First-principles data

Q: What does DD-RSH-CAM with spin-orbit coupling give for monoclinic CaNaIBr2 [C2/m]?
A: The computed band gap is 6.83 eV.

Task: estimate the r²SCAN result for RhPd4GaPb2 [I4/mcm].
Answer: computed band gap 0.00 eV

Q: What does HSE06 give for rhombohedral LuOCl [R-3m]?
A: The computed band gap is 6.06 eV.

Q: What does HSE06 give for rhombohedral ZrSe2 [R-3m]?
A: The computed band gap is 0.95 eV.
Measurements on ZrSe2 (P-3m1) find a band gap of 1.2 eV.

Q: What does GW (G0W0@r2SCAN) give for pyrite-type MgSe2?
A: The computed band gap is 3.25 eV.

Task: estimate the r²SCAN result for NiAs-type BeTe.
Answer: computed band gap 0.00 eV
Experiment gives BeTe (zinc blende, F-43m) a band gap of 2.8 eV (300 K, indirect, optical reflection).

Q: What does r2SCAN+rVV10 give for hexagonal Zn5Li2 [P6/mmm]?
A: The computed band gap is 0.00 eV.

Task: estimate the r²SCAN result for tetragonal ZnPt2Ge3 [P-4m2].
Answer: computed band gap 0.00 eV

Q: What does HSE06 give for hexagonal BaNaP [P-62m]?
A: The computed band gap is 1.55 eV.

Task: estimate the G0W0 with spin-orbit coupling result for tetragonal AgRaTeF [P4/nmm].
Answer: computed band gap 2.29 eV

Task: estimate the HSE06 result for triclinic NaAs3O4Cl2 [P1].
Answer: computed band gap 3.71 eV

Q: What does r2SCAN+rVV10 give for BiO(NO3) [Cm]?
A: The computed band gap is 1.72 eV.

Task: estimate the HSE06 result for rhombohedral ThZnN2 [R-3m].
Answer: computed band gap 3.09 eV

Task: estimate the HSE06 result for hexagonal CuLi2As [P63/mmc].
Answer: computed band gap 0.00 eV

Task: estimate the r²SCAN result for cubic CaNaBO3 [P213].
Answer: computed band gap 4.35 eV

Q: What does GGA-PBEsol give for Ca3Dy3(BO3)5 [P63mc] (remark: 4f levels left out)?
A: The computed band gap is 4.47 eV.

Q: What does GW (G0W0@r2SCAN) give for monoclinic Ge3Se2Br2 [P21] (start: r²SCAN)?
A: The computed band gap is 1.63 eV.

Q: What does HSE06 give for Sr4N2IF [R-3m]?
A: The computed band gap is 2.56 eV.

Task: estimate the r²SCAN result for rhombohedral LiSbTeO6 [R3].
Answer: computed band gap 2.25 eV

Task: estimate the r2SCAN+rVV10 result for triclinic SnGeP2Se6 [P1].
Answer: computed band gap 1.69 eV

Task: estimate the HSE06 result for orthorhombic LiCN [Pmmn].
Answer: computed band gap 5.71 eV

Task: estimate the r²SCAN result for monoclinic ThTeO5 [C2/c].
Answer: computed band gap 2.76 eV

Task: estimate the HSE06 result for rhombohedral TlSbSe2 [R-3m].
Answer: computed band gap 0.08 eV
As measured, TlSbSe2 (monoclinic, P21) has a band gap of 0.82 eV (single crystal).

Task: estimate the HSE06 result for triclinic LiAgC2O6 [P-1].
Answer: computed band gap 1.65 eV

Task: estimate the GGA-PBEsol result for tetragonal BiPb [P4/mmm].
Answer: computed band gap 0.00 eV

Q: What does DD-r2SCANH with spin-orbit coupling give for SrC4O4 [I-4m2]?
A: The computed band gap is 5.38 eV.

Task: estimate the HSE06 result for monoclinic InTeCl [Pm].
Answer: computed band gap 2.09 eV

Task: estimate the r²SCAN result for orthorhombic PdLaGe [Imm2].
Answer: computed band gap 0.00 eV

Q: What does HSE06 give for CsAcSe2 [R-3m]?
A: The computed band gap is 3.19 eV.

Q: What does HSE06 give for SrInCl3 [Cmc21]?
A: The computed band gap is 3.92 eV.

Task: estimate the HSE06 result for Ho2ZnTiO6 [P21/m] (remark: 4f levels left out).
Answer: computed band gap 4.07 eV

Q: What does GW (G0W0@r2SCAN) give for orthorhombic SnKCl3 [P212121] (start: r²SCAN)?
A: The computed band gap is 5.28 eV.